Computed values

## hydroxylated alpha-phase Al2O3 (0001) with 15.3 × 10¹⁴ bridging OH groups per cm², surface Al atom (bonded to 5 O; 1.4 Å below the adsorbate-free surface's top heavy atom) beside intact adsorbed WF6, surface concentration Γ = 0.73 nm⁻²
PBEsol ΔSCF on r2SCAN+rVV10 geometries results
remark: its lab check passed, but had no case like this; its calibration, in a metal, may not carry over; a bond of the surface opens
E_B(Al 2p3/2) (adsorbate-free surface E_vac = 0, calibrated to one experimental line): 77.77 eV